With r2SCAN, we obtain for a-Ni<sub>0.54</sub>Ti<sub>0.27</sub>Mo<sub>0.19</sub> (remark: a learned potential made the glass; this method failed its lab check) a sum of electronic and vibrational thermal conductivities at 300 K of 5.47 W/mK, an electronic thermal conductivity κ<sub>e</sub> at T = 300 K of 4.65 W/mK and a phonon contribution to the thermal conductivity at 300 K of 0.82 W/mK. With r2SCAN, we obtain for non-crystalline Ni<sub>0.5</sub>Ti<sub>0.28</sub>N<sub>0.22</sub> (remark: a learned potential made the glass; the alloy has partly unmixed; some cells are partly ordered; this method failed its lab check) a sum of electronic and vibrational thermal conductivities at 300 K of 4.43 W/mK, an electronic thermal conductivity κ<sub>e</sub> at T = 300 K of 3.63 W/mK and a phonon contribution to the thermal conductivity at 300 K of 0.81 W/mK. Calculations on a-W<sub>0.62</sub>Ta<sub>0.27</sub>Ni<sub>0.11</sub> with r2SCAN (remark: a learned potential made the glass; some cells are partly ordered; this method failed its lab check) yield a sum of electronic and vibrational thermal conductivities at 300 K of 5.84 W/mK, an electronic thermal conductivity κ<sub>e</sub> at T = 300 K of 5.25 W/mK and a phonon contribution to the thermal conductivity at 300 K of 0.59 W/mK. Calculations on a-W<sub>0.68</sub>Ti<sub>0.17</sub>Al<sub>0.15</sub> with r2SCAN (remark: a learned potential made the glass; some cells are partly ordered; this method failed its lab check) yield a sum of electronic and vibrational thermal conductivities at 300 K of 4.99 W/mK, an electronic thermal conductivity κ<sub>e</sub> at T = 300 K of 4.53 W/mK and a phonon contribution to the thermal conductivity at 300 K of 0.47 W/mK.